[PBEsol] SnSe2, sheet: conduction band minimum below the vacuum level = 5.23 eV
[PET-OMat-S (machine-learned potential)] chalcopyrite cadmium tin phosphide [I-42d]: polycrystalline shear modulus in the Voigt-Reuss-Hill approximation = 29.45 GPa, VRH-averaged elastic modulus E = 75.00 GPa, elastic stiffness constant C11 = 80.78 GPa, elastic stiffness constant C12 = 40.99 GPa, elastic stiffness constant C13 = 43.54 GPa, elastic stiffness constant C33 = 79.06 GPa
[PBEsol] W2HfSi6 [C2/m], on the lattice of W2MoSi6: N(E) within ~0.2 eV of EF = 0.203 states/eV per atom
[CHGNet 0.3.0 (machine-learned potential)] MnCoS2 [R-3m], uniaxial strain ε = -2% along [0001]: mean atomic volume = 14.0 Å³/atom